Calculated properties

Calculations on the hafnium zirconium titanium oxide Hf2ZrTiO8 in P1 with MACE-MPA-0 (machine-learned potential) yield an energy relative to the composition-weighted average of HfTiO4 and HfZrO4 in their P21 forms of -9.673 meV/atom.